Within r2SCAN+rVV10, Na₃Sr₃Bi₂Sb in P6̄2m is found to have a mean Na Bader volume of 10.6 Å^3, a mean Sr Bader volume of 23.4 Å^3, a mean Bi Bader volume of 62.6 Å^3 and a mean Sb Bader volume of 65.6 Å^3.

La₅Ru₂ in C2/c was studied in DFT-r2SCAN, where its mean La Bader volume equals 29.3 Å^3 and its mean Ru Bader volume equals 32.2 Å^3.

ScCoPdAl in F4̄3m was studied in DFT-r2SCAN, where its mean Sc Bader volume equals 9.8 Å^3, its mean Co Bader volume equals 17.1 Å^3, its mean Pd Bader volume equals 23.0 Å^3 and its mean Al Bader volume equals 9.6 Å^3.

ScZrAg4 in P4/mmm was studied in DFT-r2SCAN, where its mean Sc Bader volume equals 11.4 Å^3, its mean Zr Bader volume equals 15.4 Å^3 and its mean Ag Bader volume equals 21.4 Å^3.

Within r2SCAN+rVV10, CsSrLaBr₆ in P3̄1c is found to have a mean Cs Bader volume of 40.8 Å^3, a mean Sr Bader volume of 19.6 Å^3, a mean La Bader volume of 21.9 Å^3 and a mean Br Bader volume of 46.1 Å^3.

Within DFT-r2SCAN, B2 PdAl in Pm-3m is found to have a mean Pd Bader volume of 21.8 Å^3 and a mean Al Bader volume of 6.7 Å^3.

Within r2SCAN+rVV10, C₁₀H₁₄Cl₂N₁₀O in P2/c is found to have a mean C Bader volume of 7.4 Å^3, a mean H Bader volume of 3.4 Å^3, a mean O Bader volume of 18.7 Å^3, a mean N Bader volume of 14.9 Å^3 and a mean Cl Bader volume of 35.8 Å^3.

Within DFT-r2SCAN, PrSeF in P4/nmm is found to have a mean Pr Bader volume of 18.1 Å^3, a mean Se Bader volume of 29.4 Å^3 and a mean F Bader volume of 12.4 Å^3.

Within DFT-r2SCAN, ScTi₂V in P4/mmm is found to have a mean Sc Bader volume of 14.9 Å^3, a mean Ti Bader volume of 19.5 Å^3 and a mean V Bader volume of 20.8 Å^3.

PdAgZn₂ in Fm3̄m was studied in DFT-r2SCAN, where its mean Pd Bader volume equals 17.8 Å^3, its mean Ag Bader volume equals 16.7 Å^3 and its mean Zn Bader volume equals 12.1 Å^3.

Within DFT-r2SCAN, Ca₂Cu₂Sn₃ in C2/m is found to have a mean Ca Bader volume of 15.1 Å^3, a mean Cu Bader volume of 20.1 Å^3 and a mean Sn Bader volume of 29.8 Å^3.

As₂TeSe₂ in C2/m was studied in r2SCAN+rVV10, where its mean As Bader volume equals 19.9 Å^3, its mean Te Bader volume equals 34.7 Å^3 and its mean Se Bader volume equals 27.9 Å^3.

Within DFT-r2SCAN, V2Ru3Ir in P2/m is found to have a mean V Bader volume of 9.1 Å^3, a mean Ru Bader volume of 15.6 Å^3 and a mean Ir Bader volume of 16.2 Å^3.

Within DFT-r2SCAN, Zn₂P₂O₇ in C2 is found to have a mean Zn Bader volume of 11.2 Å^3, a mean P Bader volume of 2.8 Å^3 and a mean O Bader volume of 17.0 Å^3.

RbUI2Br8 in P-1 was studied in r2SCAN+rVV10, where its mean Rb Bader volume equals 29.1 Å^3, its mean U Bader volume equals 18.6 Å^3, its mean I Bader volume equals 43.9 Å^3 and its mean Br Bader volume equals 38.0 Å^3.

Li₂RhAl in F4̄3m was studied in DFT-r2SCAN, where its mean Li Bader volume equals 3.2 Å^3, its mean Rh Bader volume equals 34.5 Å^3 and its mean Al Bader volume equals 12.0 Å^3.

Within DFT-r2SCAN, Zr₃Zn₅ in Amm2 is found to have a mean Zr Bader volume of 16.7 Å^3 and a mean Zn Bader volume of 17.9 Å^3.

Within DFT-r2SCAN, YWMnSi₂ in I4̄m2 is found to have a mean Y Bader volume of 14.9 Å^3, a mean W Bader volume of 19.3 Å^3, a mean Mn Bader volume of 12.8 Å^3 and a mean Si Bader volume of 19.1 Å^3.

LiMn₂(PO₄)₃ in P1̄ was studied in r2SCAN+U, where its mean Li Bader volume equals 3.2 Å^3, its mean Mn Bader volume equals 6.5 Å^3, its mean P Bader volume equals 2.8 Å^3 and its mean O Bader volume equals 14.6 Å^3.

Within DFT-r2SCAN, Y2ZrRh3 in P-3m1 is found to have a mean Y Bader volume of 14.2 Å^3, a mean Zr Bader volume of 14.3 Å^3 and a mean Rh Bader volume of 24.2 Å^3.

Ca₃Ir₂Zn in R3̄c was studied in DFT-r2SCAN, where its mean Ca Bader volume equals 15.1 Å^3, its mean Ir Bader volume equals 37.1 Å^3 and its mean Zn Bader volume equals 25.4 Å^3.

Within DFT-r2SCAN, Pd₁₂Ag₅Au in C2/m is found to have a mean Pd Bader volume of 15.7 Å^3, a mean Ag Bader volume of 15.1 Å^3 and a mean Au Bader volume of 17.5 Å^3.

TlGdS2 in R-3m was studied in r2SCAN+rVV10, where its mean Tl Bader volume equals 29.7 Å^3, its mean Gd Bader volume equals 16.7 Å^3 and its mean S Bader volume equals 29.4 Å^3.

Y₅CuW₈O₃₂ in C2 was studied in DFT-r2SCAN, where its mean Y Bader volume equals 12.4 Å^3, its mean Cu Bader volume equals 11.6 Å^3, its mean W Bader volume equals 9.0 Å^3 and its mean O Bader volume equals 13.3 Å^3.